Simulation summary

At the r2SCAN+rVV10 level, a neutral Te vacancy in MgTe [F-43m] (Te-rich) shows a ΔEf of 4.00 eV.
At the DFT-r2SCAN level, a neutral missing erbium atom in monoclinic ErLiO₂ (Er-rich) (remark: ends as another defect, in which one Li atom has moved into the empty site) shows a ΔEf of 13.28 eV.
At the DFT-r2SCAN level, a neutral O vacancy in beta-Li3TaO4 [C2/c] (site 8f at 0.17 0.38 0.86, O-rich) shows a ΔEf of 6.55 eV.
At the r2SCAN+U level, a neutral missing magnesium atom in triclinic Fe₂MgO₈P₂ [P1, No. 1] (Mg-rich) shows a ΔEf of 5.51 eV.